Calculated properties

gaseous Co2(CO)8, name: dicobalt octacarbonyl | PBE0-D3(BJ)//ωB97X-D3(BJ) (remark: the double hybrid and the other functionals disagree) | ionisation energy (vertical) 7.81 eV
gaseous BHBr, name: bromohydridoboron | CCSD(T)//ωB97X-D3(BJ) (remark: not checked against measurements) | ionisation energy (vertical) 8.49 eV | EA_ad 0.95 eV | vertical detachment energy of the anion 1.61 eV
gaseous In(SH), name: (sulfanyl)indium | ωB97M-V//ωB97X-D3(BJ) (remark: not checked against measurements) | ionisation energy (vertical) 8.52 eV | adiabatic ionization energy 8.53 eV | electron affinity at the fixed neutral geometry 0.36 eV | EA_ad 0.44 eV | vertical detachment energy of the anion 0.47 eV
gaseous C2F2, name: difluoroacetylene | ωB97M-V//ωB97X-D3(BJ) | ionisation energy (vertical) 11.19 eV | adiabatic ionization energy 10.87 eV | EA_ad 0.56 eV